O vacancy near the a-Al2O3/monolayer-WSe2 interface, 5.8 Å from interface 1 in a-Al2O3, coordinated by 4 Al by r2SCAN+rVV10 (remark: one site in one model; shallow levels aren't counted; a lower structure may be missing) => charge state stable throughout the bandgap of single-layer WSe2 2 e